We ran r²SCAN on orthorhombic Sc<sub>3</sub>HfAl<sub>2</sub>Rh<sub>6</sub> in No. 71 and found that its longitudinal acoustic velocity (polycrystalline average) is 5.504 km s⁻¹, its transverse wave speed c<sub>T</sub> in a polycrystalline solid is 2.781 km s⁻¹ and its θ<sub>D</sub> from elastic constants is 372.1 K. We ran GGA-PBEsol on Hf2Zr4Ga3N3 in P1 and found that its longitudinal acoustic velocity (polycrystalline average) is 5.835 km s⁻¹, its transverse wave speed c<sub>T</sub> in a polycrystalline solid is 3.436 km s⁻¹ and its θ<sub>D</sub> from elastic constants is 454.0 K. When Co2CuAl in I4/mmm is calculated with GGA-PBEsol, the longitudinal acoustic velocity (polycrystalline average) is 5.878 km s⁻¹, the transverse wave speed c<sub>T</sub> in a polycrystalline solid is 2.842 km s⁻¹ and the θ<sub>D</sub> from elastic constants is 425.0 K. We ran PET-OMAD-S+D3(BJ) (machine-learned potential) on NaCaAlH6 in F-43m and found that its longitudinal acoustic velocity (polycrystalline average) is 7.154 km s⁻¹, its transverse wave speed c<sub>T</sub> in a polycrystalline solid is 4.327 km s⁻¹ and its θ<sub>D</sub> from elastic constants is 677.1 K.